Computed values

CdBaAsI (R-3m)
functional: r²SCAN+rVV10 shifted to the HSE06 gap
refractive index at 589 nm (across c): 3.05
refractive index at 589 nm (along c): 2.88

Ba2CaSn2Sb4 (C2/m)
functional: r²SCAN+rVV10
remark: metallic, and in good metals electrons carry most of the heat
bulk over shear modulus: 2.39
longitudinal sound speed: 2.84 km/s
transverse sound speed: 1.47 km/s
mean sound speed: 1.65 km/s
Debye temperature: 152 K
minimum lattice thermal conductivity: 0.31 W/(m K)

Ni3Si2 (Pnma)
functional: DFT (r2SCAN)
nearest neighbours (Ni–Si): 2.26 Å

Ti2Mn3Li3O10 (P-1)
functional: r²SCAN+U
nearest neighbours (Ti–O): 1.81 Å
nearest neighbours (Li–O): 1.91 Å
nearest neighbours (Mn–O): 1.92 Å